Computed values

1. Li2RaGeSe4 [I-42m]: r2SCAN theoretical lowest direct band-gap energy E_dir 1.867 eV